DFT results

Task: estimate the r²SCAN with HSE06 band edges result for luzonite Ga3AlAs4.
Answer: p type limit above valence band -0.59 eV and n type limit below conduction band -0.22 eV

Task: estimate the r²SCAN with HSE06 band edges result for wurtzite-stannite Cu2CdGeS4 in Pmn2_1, No. 31.
Answer: p type limit above valence band 0.16 eV and n type limit below conduction band 0.59 eV